compound	method	remark	segregation energy from its most stable site in bulk Ru (negative if bound) [eV]
Ta diffusing along the (20-21)[1-210] STGB of hcp Ru	DFT-PBEsol	the same calculation in r2SCAN missed its lab check	-0.57